Task: estimate the PBE0 result for CuAgAl2Te4 (copper silver aluminum telluride) (I-4).
Answer: excess enthalpy over a mechanical mixture of I-42d CuAlTe2 and I-42d AgAlTe2 6.06 meV atom⁻¹